At the DFT (PBEsol) level, Ca3GeO5 (space group I4/mcm) shows a reciprocal of the direction-averaged inverse hole effective mass of 1.438 m_e, a GH of 55.82 GPa, a polycrystalline Young's modulus (Hill) of 139.9 GPa, an elastic stiffness coefficient c11 of 160.1 GPa and an elastic stiffness coefficient c12 of 40.24 GPa. At the DFT (PBEsol) level, tetragonal K2TaSBr5 (space group I4mm) (remark: doubtful) shows an average electron effective mass of 0.96 m_e. According to DFT (r2SCAN), tetragonal Zr2Pd2InAs (space group I-42d) has a cell volume per atom of 20 Å³/atom. At the SevenNet-0 (machine-learned potential) level, orthorhombic Ti2Ta3V3 (space group Immm) (remark: without LO-TO splitting) shows a highest-frequency Γ mode without LO–TO splitting of 197 1/cm. According to hybrid DFT (HSE06), orthorhombic Rb4AgI5 (space group Immm) (lattice parameters set to Rb4KI5 values) has a calculated energy band gap of 3.3 eV. According to GFN1-xTB (tight binding), monoclinic Pb2Te3 (space group C2/c) (remark: doubtful: it relaxed to a cell whose proportions differ from the given one's by over 8%) has a compression modulus of 94 GPa. At the DFT (PBEsol) level, tetragonal Hf3Si2 (space group P4/mbm) shows a formation energy from the elements of -0.9 eV per atom. According to DFT (PBEsol), hexagonal Zr2BiN (space group P6_3/mmc) has a formation energy from the elements of -1.1 eV per atom. At the MACE-MPA-0 (machine-learned potential) level, orthorhombic CoGaAl2 (space group Cmcm) shows a cell volume per atom of 14 Å³/atom. At the AM05 level, orthorhombic Hf2Si3Ge (space group Amm2) shows a density of states N(E) averaged over approximately EF ± 0.2 eV of 0.257 states/eV per atom. At the EAM (force field) level, orthorhombic FeCo2Pt5 (space group Cmmm) shows a GH of 70.36 GPa, a polycrystalline Young's modulus (Hill) of 193.2 GPa, a Poisson's ratio from the Hill-averaged bulk and shear moduli of 0.373, a polycrystalline longitudinal elastic wave velocity vl of 4.410 km/s, an isotropic aggregate VS of 1.987 km/s and a θD from the mean sound velocity of 281.0 K. According to SCAN+rVV10, hexagonal CaLiP (space group P6_3/mmc) has a calculated energy band gap of 1.5 eV.